Calculated properties

Compound, Symmetry, Case, Theory, Remark, Result
Lu3O14ScSi4, "P2, No. 3", -, HSE06, -, mean atomic volume 12.3 Å³ per atom
B3CaO7Y, "Cmm2, No. 35", -, r2SCAN, -, net magnetic moment μ 0.00 μB per atom
AsGa2LiS2, "I-4m2, No. 119", -, r2SCAN, -, modulus of rigidity 30 GPa; modulus of elasticity 77 GPa
Ti4MoN4, I4/m, -, r2SCAN, -, modulus of rigidity 177 GPa; modulus of elasticity 436 GPa
Ca3CdO4, Pm-3m, -, r2SCAN, -, high-frequency dielectric constant ε∞ 4.06; minimum optical phonon frequency at q = 0 130 cm^-1; frequency of the highest optical mode at the Γ point (LO–TO splitting included) 539 cm^-1
VNiPt2, Pmmn, -, r2SCAN, -, formation energy -0.50 eV/atom
Ca2NNa5, "R-3m, No. 166", -, r2SCAN, -, net magnetic moment μ 0.00 μB per atom
Pd2Ta(101) surface, "Immm, No. 71", -, r²SCAN+rVV10, -, surface energy γ 2.38 J/m2
As4BaCs4O12Sr3, "P1, No. 1", -, Boltzmann equation in the hybrid HSE06, -, "coherence (tunnelling) conductivity normalised to total κL at 300 K (HSE06 + BTE) 50.46 %; κph anisotropy ratio (max/min, 300 K, HSE06-BTE) 2.49; lowest principal lattice thermal conductivity (LTC) at 300 K from an HSE06 phonon BTE calculation 0.27 W m-1 K-1; mode-averaged relative phonon linewidth ⟨Γ/ω⟩ (HSE06 + BTE, 300 K) 7.54 %; Tr(κph)/3 at 300 K at the HSE06 level 0.46 W m-1 K-1"
AlFe2V, "F-43m, No. 216", -, HSE06, -, calculated electronic band gap 0.00 eV
Sr3MgSi2O8, C2/c, temperature: 300, r2SCAN, -, κL along c at 300 K (r2SCAN-BTE) 1.97 W m-1 K-1
Ge2O6Pb, "P321, No. 150", "carriers: electrons, level: amset-hse06, length: 40, thickness: 5, oxide: 1.5, gates: 1, supply: 1, off: -10", HSE06, -, inverse subthreshold slope of the n-channel FET 67 mV per decade; DIBL of the nFET 37 mV/V; electron mobility along the channel 413 cm²/(V s); electron–polar-phonon scattering rate in the channel 22.3 per ps
Ru3Sb3Sn4, "Im-3m, No. 229", -, r2SCAN, -, ρ 9.16 g/cc; decomposition energy (negative if stable) 14 meV/atom; cohesive energy 4.15 eV/atom; N(EF) 0.04 per eV per atom
Dy2PbN, P63/mmc, -, r2SCAN, -, ρ 10.76 g/cc; decomposition energy (negative if stable) 41 meV/atom; N(EF) 0.27 per eV per atom
AsInMg3Se4Zn, "R3m, No. 160", -, TASK, -, "excess of the minimum direct energy gap over Eg (DFT, TASK functional) 0.00 eV"
Be2CuGaSe4, "I-4, No. 82", "temperature: 300, mass of: Cu, mass: 7.0", "Boltzmann equation in PET-MAD, on a structure that the potential relaxed and DFT didn't, with Cu's mass set to 7", -, "orientationally averaged κph at T = 300 K from the BTE with a machine-learned force field and an artificial mass for one element 24.83 W m-1 K-1; lattice thermal conductivity along the most conductive direction at 300 K from the Boltzmann transport equation (machine-learned potential, atomic mass of one element changed) 25.75 W m-1 K-1; smallest eigenvalue of κ_lat (MLIP, phonon BTE, T = 300 K, one element's mass altered) 23.01 W m-1 K-1; lattice thermal conductivity anisotropy ratio κ_max/κ_min at 300 K (BTE, machine-learned potential, one element's mass changed) 1.12; average isotopically pure lattice thermal conductivity at 300 K (BTE, machine-learning potential, atomic mass of one element changed) 27.28 W m-1 K-1; mean frequency-normalised phonon broadening at 300 K from Boltzmann transport using an ML force field with one element's atomic mass artificially changed 0.63 %"
S5Sc4SiY2, "Cmmm, No. 65", -, r2SCAN, -, compression modulus 94 GPa
Ge2Pt5, "C2/c, No. 15", -, r2SCAN, -, compression modulus 193 GPa
N2Ti3Zn(10-12) surface, "P63/mmc, No. 194", -, r2SCAN, -, surface energy γ 1.98 J/m2
Sn3W2O9, C2, -, r²SCANh, -, formation energy -1.80 eV/atom
I2Zr, "P63/mmc, No. 194", -, r²SCAN+rVV10, -, modulus of rigidity 20 GPa; modulus of elasticity 50 GPa
Si29C31, Cm, -, r2SCAN, -, formation energy -0.24 eV/atom
Co3FeO4, "Pm-3m, No. 221", -, r2SCAN, -, formation energy -1.11 eV/atom
Cu3O4Pd, "Cmmm, No. 65", temperature: 300, Boltzmann equation in the hybrid HSE06, without scattering by spins, "HSE06-BTE ⟨κl⟩ at 300 K 65.85 W m-1 K-1; lowest principal lattice thermal conductivity (LTC) at 300 K from an HSE06 phonon BTE calculation 49.18 W m-1 K-1; κph anisotropy ratio (max/min, 300 K, HSE06-BTE) 1.77"